{"formula": "BaSn2AsN", "sg": "P-1", "xc": "DFT (r2SCAN)", "net magnetization [Bohr magnetons per atom]": 0.00}
{"formula": "SeO", "sg": "Fmm2", "xc": "r2SCAN+rVV10", "net magnetization [Bohr magnetons per atom]": 0.00}
{"formula": "CaSc₂Si₂", "sg": "#127", "xc": "DFT (r2SCAN)", "net magnetization [Bohr magnetons per atom]": 0.00}
{"formula": "Ti₂Zn₃Si", "sg": "#55", "xc": "DFT (r2SCAN)", "net magnetization [Bohr magnetons per atom]": 0.00}